Simulation summary

Calculations on an O atom (neighbours Ga at 1.82 Å (which has 4 O), In at 2.13 Å (5 O), Zn at 2.21 Å (5 O), In at 2.45 Å (6 O)) in amorphous In-Ga-Zn oxide (In:Ga:Zn = 2:1:1) (defect-free, quenched sample 5, 1 eV broadening, energy scale calibrated to ZnO's measured peak) with r²SCAN with a full core hole (remark: not checked against measurements; a learned potential made the glass) yield a cross section at the 1st of 4 maxima in the O K-edge NEXAFS spectrum of 0.91 Mb, a σ_peak (O K-edge, 2nd of 4 peaks) of 0.86 Mb, an O K-edge absorption cross section at the 3rd of 4 peaks of 0.81 Mb and a maximum cross-section of the 4th of 4 peaks in the O K-edge absorption spectrum of 0.34 Mb.

With r2SCAN meta-GGA, we obtain for CoAl (Pm-3m) (in shear on (112) along [-1-11], other stresses relaxed) a min. phonon freq. (21% shear strain, small-supercell q-points, excl. Γ acoustic modes, imaginary if < 0) of 3.11 THz.

With r²SCAN on r²SCAN+rVV10 geometries, we obtain for a surface O atom (bonded to H and Hf, and to Zn of the adsorbate; donating an H bond to O; 0.1 Å below the adsorbate-free surface's top heavy atom) beside the adsorbed product of the step O-H* + ZnEt2 → O-ZnEt* + C2H6 on amorphous HfO2 with 6.7 OH per nm² (coverage 0.84 per nm²) (remark: one small patch, and a learned potential made the glass; the product may have lower forms) an O Bader charge (ground state) of -1.31 e and an atoms-in-molecules (AIM) charge on O with the core vacancy present and its charge counted of -0.84 e.

Calculations on the gas-phase dissociative electron attachment e⁻ + ScCl3(py) → ScCl2(py) + Cl⁻ (py: pyridine) with r²SCAN-D4//ωB97X-D3(BJ) (remark: not checked against measurements) yield a thermodynamic threshold energy at 0 K of 1.74 eV.

Calculations on an O atom (neighbours Zn at 1.93 Å (which has 4 O), Zn at 2.01 Å (5 O), Zn at 2.10 Å (4 O), In at 2.14 Å (5 O); 2.03 Å from the defect) at an O vacancy (charge +2; the missing O was bonded to 2 In and 2 Zn; nearest metals In at 2.4 Å, In at 2.4 Å, Zn at 2.5 Å, Zn at 2.5 Å and Zn at 2.8 Å) in amorphous In-Zn oxide (In:Zn = 1:2) with r²SCAN with half a core hole (remark: such values missed their lab check; a learned potential made the glass; includes a lasting rearrangement of the glass) yield an E_onset(with defect) − E_onset(without defect) for the same atom's O K-edge absorption of 0.14 eV and an O K-edge XANES centroid shift (same atom, with defect minus without) of -0.42 eV.

With r²SCAN+rVV10, we obtain for the band of the symmetric Si-H stretch of SiH2 bonded to Cl and Si (one mode per cell) at the reacting site after the step SiH2Cl2(g) → SiH2Cl* + Cl* (at two neighbouring top atoms (bare Si and bare Si)) on Si(111) surface with all other sites capped by H (simulation cell of 1.2 nm²) (remark: the product may have lower forms) an average length of the stretching bonds of 1.483 Å and a Cartesian force constant of the bonded pair projected onto the bond axis of 16.8 eV/Å².

With r²SCAN on HSE06 geometries, we obtain for a copper-on-germanium substitution (Cu_Ge) in rutile GeO2 (#136) (charge +1, spin 2, about C2v symmetry, nucleus: Cu with 6 O at 1.90 to 1.98 Å, part of the defect and with the most spin) (remark: not checked against measurements; not a gapped ground state in this method; the sign means little, as η is near 1) a nuclear quadrupole coupling constant e²qQ/h of ⁶³Cu of -2.41 MHz.

With rev-vdW-DF2//r²SCAN+rVV10, we obtain for SiF4 adsorbed on a free monolayer of MoS2, with one top S in 16 missing (coverage 0.72 per nm², intact) (remark: not checked against measurements) an E_ads (negative for stable adsorption) of -0.21 eV.

Calculations on a C atom (in C5HF6O2; bonded to H and 2 C) of reacted hexafluoroacetylacetone (enol) (split into C5HF6O2 (on Y) and H (on O)) on hydroxylated bixbyite Y2O3(111), with 3.1 bridging OH per nm² (coverage 0.52 per nm²) with r²SCAN on r²SCAN+rVV10 geometries (remark: other products may be lower) yield a C Bader charge (ground state) of 0.04 e.

With RPBE//r²SCAN+rVV10, we obtain for the reaction Si3H8(g) → Si2H5* + SiH3* (dissociative adsorption) at the two atoms of one dimer (bare Ge and bare Ge) on otherwise Cl-covered Ge(001)-2×1 (2.56 nm² cell) (remark: not checked against measurements) an adsorption energy of the reactant before it reacts (negative values mean binding) of 0.09 eV.

Calculations on an O atom (bonded to 2 Ga; 2.65 Å from the defect) at interstitial H (charge -1; as H on metal; nearest metals Ga at 1.6 Å, In at 2.0 Å, Zn at 3.0 Å, Ga at 3.1 Å and In at 3.5 Å) in amorphous In-Ga-Zn oxide (In:Ga:Zn = 2:3:1) with HSE06 on r²SCAN geometries (remark: such values missed their lab check; a learned potential made the glass; usually not the lowest form at this charge; includes a lasting rearrangement of the glass; the sign means little, as η is near 1) yield a C_Q(¹⁷O) of -4.89 MHz.

With r²SCAN+rVV10//rev-vdW-DF2, we obtain for the reaction Rh(EtCp)(chd)* → Rh(chd)* + (EtCp)* on Rh(211) (chd: 1,3-cyclohexadiene) (remark: the same calculation in rev-vdW-DF2 missed its lab check; an adsorbate's ring lies on the surface, and has nearly left its metal; DFT didn't follow the whole path; the saddle is mainly another motion than the bond's breaking; the slab's lower magnetic state isn't used) an intrinsic activation energy of the surface step, from the adsorbed reactant of 0.18 eV.

With LAK + Landauer transport, we obtain for nickel at a Σ7 (321)[-111] symmetrical tilt grain boundary in body-centered cubic molybdenum (sitting substitutionally on Mo positions, solute excess counted as 1.08 solute atoms per nm²) (remark: the same calculation in r2SCAN missed its lab check on pure metals' clean boundaries; may not be converged) a segregation-induced change in GB specific resistance of 0.092 fΩ m², an area-normalized resistance of 0.893 fΩ m², a 1 − T̄ (T̄ = mean electron transmission probability) of 50.6 % and an area-normalized Landauer conductance of 0.5665 ×10¹⁵ S/m².

With ωB97M-V/C-PCM//B3LYP-D4, we obtain for the aqueous cleavage of the Si-Si bond of SiH2(SiH3)-SiH3 (a cluster model of silicon) by OH⁻ (4 further explicit waters, etchant at 1 mol/L, associative path) (remark: this method missed its lab check; the change with temperature is unreliable) a per-bond log10 TST rate (rate in s⁻¹) for 1 M etchant at T = 80 °C of 4.3.

Calculations on outward diffusion of O at the stepped Ir(211) surface (the most weakly bound atom of an adsorbed layer of 15.1 O atoms/nm² (11 per cell), with the others left on the surface, from its most stable site 2.15 to 4.3 Å deep to that up to 2.15 Å deep) with rev-vdW-DF2 (remark: not checked against measurements) yield an effective barrier for the overall process, ZPE not included of 1.72 eV, a ΔZPE‡ of -0.06 eV and an attempt frequency ν0 (T = 300 °C) of 1.5e+13 s⁻¹.

With RPBE, we obtain for Mg 4-atom cluster supported on TiN(111) with a complete O layer occupying the next layer of N sites (unreacted adsorbed state) (remark: the same calculation in r2SCAN+rVV10 missed its lab check; an idealized termination) a heaped or upright minus flat-lying energy difference of 0.73 eV.

With HSE06 hybrid DFT, we obtain for interstitial silver (Ag_i) diffusion in GaAs (path: the lowest for long-range travel, charge +1) a migration energy ΔEm of 0.31 eV.

Calculations on Ga/V co-doped tetragonal ZrO2 (P42/nmc) with 9.38% Ga and 9.38% V on the cation sites (fully relaxed, single Zr26Ga3V3O64 SQS) with DFT (PBEsol) (remark: the same calculation in r2SCAN+rVV10 missed its lab check; the polar phase is strongly distorted; the tetragonal cell is distorted, and is tetragonal only on average) yield an energy referenced to the polar Pca21 structure of -40.1 meV per formula unit.

With CCSD(T)//ωB97X-D3(BJ), we obtain for gaseous ZnCl2(SMe2) (name: dichloro(dimethyl sulfide)zinc) (remark: not checked against measurements) an IP_vert of 10.08 eV, an adiabatic ionization energy (cation is a weakly bound complex of fragments) of 9.05 eV, an EA_adiab of 0.62 eV and an anion vertical detachment energy of 1.86 eV.

Calculations on a technetium-on-tin substitution (Tc_Sn) in rutile SnO2 (charge +2, spin 1/2, about D2h symmetry, nucleus: O with 3 Sn at 2.04 to 2.10 Å, 3.78 Å from the atom with the most spin, mean of 4 alike) with HSE06 hybrid DFT yield an isotropic ¹⁷O HFCC of -6.53 MHz, a ¹⁷O anisotropic HFCC A_aniso (A∥ = A_iso + 2A_aniso) of -1.86 MHz, a CQ(¹⁷O) of 6.89 MHz, an EFG asymmetry parameter η of 0.22, a Voronoi spin population of the atom of 0.010 electrons and a local s-channel spin population (PAW-sphere projection) of 0.001 electrons.

Calculations on Hf migration by the vacancy mechanism in TiSi (Pnma) (on Ti's site, paired with a vacancy of Ti, axes b < c < a) with optB86b-vdW on r²SCAN geometries (remark: not checked against measurements; activation energies built on it missed their lab check) yield an energy barrier for migration parallel to [010] of 3.42 eV, an Em (3D), upper bound of 3.95 eV and an energy of the highest solute–vacancy exchange transition state above the lowest-energy solute–vacancy pair of 3.21 eV.

With DD-r²SCAN, we obtain for a vacancy of B in h-BN (P63/mmc) (net spin 1 μB at charge 0 and 2 μB at charge -1) (remark: may be a broken-symmetry spin state) a (0/-) CTL above the VBM of 2.47 eV and a (0/-) CTL below the CBM of 4.27 eV.

With PBEsol on r²SCAN geometries, we obtain for a sodium-on-titanium substitution (Na_Ti) in Ti2AlN (#194) (remark: not checked against measurements) a heat of solution of sodium (references: bulk Na and bulk Ti) of 3.60 eV.

Calculations on diffusion of the pair of substitutional Ge and a vacancy on Al sites in bulk CsCl-type IrAl with DFT (PBEsol) (remark: not checked against measurements) yield an activation barrier for migration of 2.55 eV.

With HSE06 on r²SCAN geometries, we obtain for an O atom (bonded to 3 In at 2.07 to 2.31 Å) in a-In–Ga–Zn–O with cation ratio In:Ga:Zn = 10:1:1 (quenched structure 7, no defects) (remark: such values missed their lab check; a learned potential made the glass) a C_Q(¹⁷O) of 4.87 MHz.

Calculations on an O atom (bonded to 1 In, 1 Ga and 1 Zn; 3.52 Å from the defect) at an O vacancy with one H 2.3 Å away (charge -1; as H on metal; the missing O was bonded to 2 In and 1 Ga; the metals nearest to the vacant site are Ga at 1.4 Å, In at 1.8 Å, In at 2.2 Å, Ga at 3.3 Å and Zn at 3.5 Å) in a-InGaZnO4 cooled at a rate of 3 × 10¹² K/s with LAK on r²SCAN geometries (remark: such values missed their lab check; a learned potential made the glass; metals trap two of the electrons, and in HSE06 such forms are almost never as stable as charge +1) yield a C_Q(¹⁷O) of 3.58 MHz.

Calculations on an isolated Ta adatom on Al(111) under 3% biaxial tensile strain with r²SCAN+rVV10 yield a shortest distance to an Al atom at the most stable adsorption site of 2.49 Å, a height above the topmost atom of the clean surface at the most stable adsorption site of 1.31 Å and a Hirshfeld spin moment (absolute value) of the adsorbed atom at its global-minimum adsorption site of 0.00 μ_B.

Calculations on an O vacancy (charge +1; the missing O was bonded to 4 Zn; nearest metals Zn at 1.8 Å, Zn at 2.4 Å, Zn at 2.5 Å, Zn at 2.5 Å and Ga at 3.2 Å) in amorphous gallium-zinc oxide (1:2 Ga:Zn) with HSE06 hybrid DFT (remark: not checked against measurements; a learned potential made the glass) yield an energy with respect to the mean of the two adjacent charge states (positive means this state is never stable) of 0.40 eV.

With ωB97M-V/C-PCM//B3LYP-D4, we obtain for Si–O bond cleavage in Si(OSiH3)F2-OSiH3 (a cluster model of SiO2) by OH⁻ in aqueous solution (1 explicit waters beyond the reactants, c(etchant) = 1 mol/L, associative) (remark: this method missed its lab check; with so few waters the separated reactants lie too high, so the etchant seems too reactive) a Gibbs energy change ΔG for forming the prereaction complex from the separated reactants at 25 °C of 13.9 kJ/mol, a Gibbs free energy change for forming the intermediate adduct from the separated reactants at 25 °C of -98.9 kJ/mol, a Gibbs free energy of TS2 (Si–O bond cleavage with H transfer) relative to the separated reactants at 25 °C of -35.5 kJ/mol and a ΔG(separated reactants → product complex) at 25 °C of -89.9 kJ/mol.

Calculations on an O atom (bonded to 3 Ga; 2.46 Å from the defect) at an O vacancy with one H 2.9 Å away (charge -1; as H on metal; the missing O was bonded to 3 Ga; the metals nearest to the vacant site are Ga at 1.3 Å, Ga at 1.6 Å, Ga at 2.6 Å, Ga at 3.5 Å and Ga at 3.5 Å) in amorphous Ga2O3 with r2SCAN meta-GGA (remark: such values missed their lab check; a learned potential made the glass; metals trap two of the electrons) yield a C_Q(¹⁷O) of 4.39 MHz and an EFG asymmetry parameter η of 0.56.

Calculations on a germanium-on-arsenic substitution (Ge_As) in Al2SbAs (#115) (atomically ordered alloy, each species in equilibrium with its pure elemental phase) with HSE06 hybrid DFT (remark: not checked against measurements) yield a formation energy with the Fermi level at midgap of 1.50 eV, a favoured charge state with the Fermi energy at the middle of the band gap of -1 e, an energy of formation for net charge 0 with the electron chemical potential at the VBM of 1.97 eV and an energy of formation for net charge -1 with the electron chemical potential at the VBM of 2.17 eV.

Calculations on an extra Re atom in amorphous Ta75Si25 (relaxed from the largest voids, mean over sites) with PBEsol on r²SCAN geometries (remark: not checked against measurements; a learned potential made the glass) yield a solution energy with respect to elemental bulk Re of 1.09 eV.